At the PBEsol ΔSCF on r2SCAN+rVV10 geometries level, a surface Ta atom (bonded to 5 N, and to O of the adsorbate; 0.7 Å below the adsorbate-free surface's top heavy atom; one of 2 alike) beside intact adsorbed W(CO)6 on clean, distorted cubic TaN(100) surface (θ = 0.65 nm⁻²) (remark: its lab check passed, but had no case like this; the thin slab distorts; the surface is metastable, as it has a lower form; a lower magnetic state wasn't used; the slab is probably too thin, so it may be 0.4 eV off) shows a core-level Ta 4f7/2 binding-energy shift (relative to the substrate's own line) of 0.01 eV.